DFT results

Calculations on a two-dimensional (2D) nanosheet of monoclinic PtPdCl4 (No. 7) (2L) with HSE06@PBE yield a theoretical band gap of 2.44 eV. With PBE+D3(BJ), we obtain for neutral Vac(Ga) (site 3 of 4) in tetragonal Ga3P2As (No. 115) (24-atom supercell, elemental reference states) (remark: doubtful: it includes the strain energy of another functional's geometry) a formation energy of 4.19 eV. Calculations on the tetragonal ZrCo2Si2(1 0 0) surface (No. 139) (3.7 Å thick layer) with rev-vdW-DF2 yield a density of states within about 0.2 eV of the Fermi level of 0.887 states/eV per atom. Calculations on a two-dimensional (2D) nanosheet of monoclinic WMoS4 (No. 12) (3L) with vdW-DF-C09 yield an electron affinity of 4.26 eV. With DFT-PBE, we obtain for RuNi (R-3m) a volume of 12.5 Å³ per atom. Calculations on the hexagonal MoHfN2(11-20) surface (No. 187) (8.8 Å thick layer) with DFT-PBEsol yield a work function of 4.07 eV. Calculations on Pb2SeTe (Cm) with DFT-PBEsol yield a formation energy of -0.45 eV per atom. With DFT (LDA), we obtain for a two-dimensional (2D) nanosheet of orthorhombic BN (No. 42) (1L) a cleavage energy of 0.15 J/m². With DFT-PBEsol, we obtain for neutral Vac(Li) (6-fold site) in tetragonal Li3NaH8N4 (No. 82) (simulation box of 32 atoms) a theoretical widest gap near the Fermi level of 1.796 eV and a theoretical gap between filled and empty levels of 0.284 eV. Calculations on the zinc-blende CdO(1 1 0) surface (7.2 Å thick layer) with DFT-PBEsol yield an electron affinity of 5.19 eV. With DFT (r2SCAN), we obtain for the tetragonal AlCo2Fe3(1 1 0) surface (No. 123) (5.9 Å thick layer) a magnetic moment of 1.97 μB per atom. Calculations on Al2CO (P-6m2) with HSE06@PBE yield a theoretical smallest direct gap of 2.826 eV. With DFT (r2SCAN), we obtain for the (0001) surface of ReFe3 (P63/mmc) (10.0 Å film) (remark: doubtful) a surface energy of 3.28 J/m². Calculations on the (11-20) surface of Ga2AlAs3 (P3m1) (10.2 Å film) with PBE+D3(BJ) yield an ionization energy of 5.05 eV. Calculations on orthorhombic SnSSe (No. 74) with DFT (r2SCAN) yield a volume of 25.4 Å³ per atom. With PET-MAD-S 1.6 (machine-learned potential), we obtain for a two-dimensional (2D) nanosheet of Sn2Ge2TeSe3 (remark: doubtful: it relaxed to a cell whose proportions differ from the given one's by over 8%) an energy of mixing from SnGeSe2 and SnGeTe2 as such sheets of 23.56 meV/atom.